First-principles data

InGaZnO4 in the amorphous state, O vacancy (charge +1; the missing O was bonded to 3 In and 1 Ga; nearest metals In at 2.1 Å, In at 2.3 Å, Ga at 2.3 Å, In at 2.5 Å and Ga at 3.4 Å) by hybrid DFT (HSE06) (remark: not checked against measurements; a learned potential made the glass; it may ionize in a larger cell) → energy relative to the mean of the two neighbouring charge states (positive if this form is never stable) 0.29 eV